DFT results

PdPt2Zn3Zr3 [P-62m]; DFT-PBEsol; ΔHf -0.77 eV per atom